First-principles data

We ran DFT-r2SCAN on a V_O^{×} center in CaFe2O4-type BaGd2O4 (oxygen-rich environment) and found that its defect formation energy is 6.85 eV.

We ran DFT-r2SCAN on ZrNi2Cd3 (space group No. 227) and found that its density is 8.70 g/cm³, its cohesive energy is 3.21 eV/atom and its states at Fermi level is 0.343 per eV per atom.

We ran r2SCAN+rVV10 on K3Sr16Sm5As2S22 (space group No. 8) and found that its density is 4.01 g/cm³ and its energy above competing phases is 24 meV/atom.

We ran r2SCAN+rVV10 on Rb2Sn2O3 (space group No. 199) and found that its density is 4.81 g/cm³, its energy above competing phases is -54 meV/atom and its cohesive energy is 4.07 eV/atom.

We ran DFT-HSE06 on SrSiO2(OH)2 (space group Cc) and found that its calculated band gap is 6.99 eV.

We ran r2SCAN+rVV10 on AlSiNTe2 (space group P3m1) and found that its shear modulus is 20 GPa and its Young's modulus is 49 GPa.

We ran DFT-r2SCAN on PbTa2PS2 (space group No. 187) and found that its calculated band gap is 0.00 eV.

When Ti2V2Mo6ZnGe3C8 (space group Aem2) is calculated with DFT-r2SCAN, the volume is 11.7 Å³ per atom.